cubic ordered In0.25Al0.75As [P-43m, #215], rhodium on the aluminum site, ordered phase of the alloy by HSE -> nearest-neighbour Rh–As distance, charge state +1 2.40 Å, off-centre displacement of the Rh atom at charge +1 0.03 Å, nearest-neighbour Rh–As distance, charge state 0 2.40 Å, off-centre displacement of the Rh atom at charge 0 0.14 Å, nearest-neighbour Rh–As distance, charge state -1 2.46 Å, off-centre displacement of the Rh atom at charge -1 0.01 Å